initially bare bixbyite-type In2O3(111) after O → 2 F exchange at 6.8 O sites per nm², reaction O(surface) + F2(g) → 2 F(surface) + 1/2 O2(g), A = 1.78 nm² per surface cell; HSE06//r2SCAN+rVV10 (remark: not checked against measurements; a rebuilt layer, which a real surface needn't reach); mean reaction energy (from zero up to this coverage): -4.57 eV